According to LDA, monoclinic ordered Ta3WSe0.5S0.5Te7 [Pm] (remark: doubtful: it includes the strain energy of another functional's geometry) has an energy of mixing from Ta3WSeTe7 and Ta3WSTe7 in the R3m structure of -1.107 meV/atom.